Simulation summary

Within PBE+U, tetragonal Gd4Mn3Ga8Sn8 [P4/mmm] is found to have a formation energy of -0.29 eV/atom.
Within SevenNet-l3i5 (machine-learned potential), tetragonal Ca5OS4 [I4/mmm] is found to have a formation energy of -2.22 eV/atom.
TiRu2IrO8 [P2/m] was studied in r2SCAN+rVV10 (remark: doubtful: it includes the strain energy of another functional's geometry), where its formation energy equals -1.69 eV/atom.
Within PBEsol, tetragonal vanadium(IV) oxide (VO2) [I4/m] (remark: doubtful: it includes the strain energy of another functional's geometry) is found to have a formation energy of -2.38 eV/atom. When VO2 (P21/c) is measured, the formation enthalpy is -717.6 kJ/mol (298.15 K).
Within PBE, monoclinic IrPt3Ni4Si8 [Pm] (remark: doubtful: it includes the strain energy of another functional's geometry) is found to have a formation energy of -0.54 eV/atom.
Within PBE, Mn3NiN [P4/mmm] (remark: doubtful: it includes the strain energy of another functional's geometry) is found to have a formation energy of -0.06 eV/atom.
Within r2SCAN, Y2PF3 [Cmmm] is found to have a formation energy of -3.22 eV/atom.
RuNi3Sn4 [R3] was studied in r2SCAN (remark: doubtful: it includes the strain energy of another functional's geometry), where its formation energy equals -0.04 eV/atom.
Within SevenNet-0+D3(BJ) (machine-learned potential), SiC2O6 [C222] is found to have a formation energy of -1.44 eV/atom.
tetragonal CeAsP [P4/nmm] was studied in PBE, where its formation energy equals -1.02 eV/atom.
hexagonal YPd4B [P6/mmm] was studied in optB88-vdW (remark: doubtful: it includes the strain energy of another functional's geometry), where its formation energy equals -0.61 eV/atom.
Within PBE, monoclinic ZrGeSi2O8 [C2] (remark: doubtful: it includes the strain energy of another functional's geometry) is found to have a formation energy of -2.51 eV/atom.
Within PBEsol, monoclinic Ga6AsSb5 [Cm] is found to have a formation energy of -0.14 eV/atom.
tetragonal ordered MgS0.4Se0.6 [I-4m2] was studied in optB86b-vdW, where its formation energy equals -1.39 eV/atom.
monoclinic Mg2CdZn3O6 [Cm] was studied in PBEsol, where its formation energy equals -1.81 eV/atom.
Within PBE, murdochite-type Ni6MnO8 [Fm-3m] (remark: not the ground state) is found to have a formation energy of -0.79 eV/atom.
orthorhombic WRuO4 [Cmmm] was studied in PBE, where its formation energy equals -1.52 eV/atom.
Within r2SCAN, tetragonal W4Ti3 [I4mm] (remark: doubtful: it includes the strain energy of another functional's geometry) is found to have a formation energy of 0.23 eV/atom.
Within vdW-DF-C09, hexagonal PbBeS2 [P-6m2] (remark: doubtful: it includes the strain energy of another functional's geometry) is found to have a formation energy of -0.55 eV/atom.
orthorhombic ordered SnZr0.5Ti0.5O3 [Pmm2] was studied in PBE (remark: doubtful: it includes the strain energy of another functional's geometry), where its formation energy equals -2.33 eV/atom.
cubic CaNi2Se4 [Fd-3m] was studied in PBEsol (remark: doubtful: it includes the strain energy of another functional's geometry), where its formation energy equals -0.47 eV/atom.
cubic MgIn3 [Pm-3m] was studied in PBE+SOC (remark: doubtful: it includes the strain energy of another functional's geometry), where its formation energy equals -0.04 eV/atom.
Zr2SnMoS8 [P2/m] was studied in SCAN (remark: doubtful: it includes the strain energy of another functional's geometry), where its formation energy equals -1.11 eV/atom.
monoclinic Zn2Ta2O7 [C2/m] was studied in MACE-MPA-0 (machine-learned potential), where its formation energy equals -2.44 eV/atom.